Calculations on the neutral O vacancy (V$_\text{O}$) (site 1 of 4) in LiCu$_3$Al$_4$O$_8$ (C2, monoclinic) (32-atom supercell, referenced to the pure elements) with PW91 (remark: doubtful: it includes the strain energy of another functional's geometry) yield a formation enthalpy of 3.86 eV.

With PET-MAD-S 1.6 (machine-learned potential), we obtain for CdZn4S5 (R3m) a formation enthalpy of -0.97 eV per atom.

With PBE+D3(BJ), we obtain for neutral Bi on the Se site (Bi$_\text{Se}$) (3-fold site) in Bi$_3$Se$_4$ (R-3m, rhombohedral) (28-site supercell, μ_Bi at the Bi-rich limit) a formation enthalpy of -0.27 eV.

With TASK, we obtain for neutral Ga on the As site (Ga$_\text{As}$) in zincblende GaAs (F-43m, cubic) (32-atom simulation cell) (remark: doubtful: the moment doesn't fit the electron count, so bands are partly filled on this k-mesh) a net spin magnetisation per cell of 0.889 μB and a largest local magnetic moment (spin contribution) of 0.114 μB.

With DFT (PBE), we obtain for Ga$_4$AlSb$_5$ (Imm2, orthorhombic) a mean atomic volume of 30.1 Å3/atom.

Calculations on Co$_3$Pd (Imm2, orthorhombic) with MEAM (force field) yield a bulk modulus B of 275 GPa.

With r2SCAN meta-GGA, we obtain for the neutral O vacancy (V$_\text{O}$) (site 2 of 4) in Ba$_3$HfPb$_2$O$_9$ (P4/mmm, tetragonal) (30-atom simulation cell) (remark: doubtful) a density of states within about 0.4 eV of the Fermi energy of 0.052 states/eV per atom.

Calculations on the chalcopyrite MgSnAs$_2$(110) surface (4.3 Å thick film) with PBEsol+D3(BJ) (remark: doubtful: it includes the strain energy of another functional's geometry) yield a surface energy per unit area of 0.75 J/m2.

With DFT (PBEsol), we obtain for the CoAgSb$_2$(10-10) surface (P-3m1, trigonal) (7.0 Å thick film) a density of states within about 0.2 eV of the Fermi energy of 0.747 states/eV per atom.

With vdW-DF-cx, we obtain for Hf$_2$Ti$_2$VN$_5$ (Imm2, orthorhombic) a density of states within about 0.4 eV of the Fermi energy of 0.507 states/eV per atom and a spin polarization P close to the Fermi level of 5.95 %.

Calculations on neutral interstitial O (O$_\text{i}$) in WC-type NbN (36-atom simulation cell) with DFT (PBEsol) yield a density of states within about 0.4 eV of the Fermi energy of 0.118 states/eV per atom.

Calculations on the HgZnSe$_2$(11-20) surface (P3m1, trigonal) (8.5 Å thick film) with HSE06 hybrid DFT yield an ionization potential (IP) of 6.22 eV.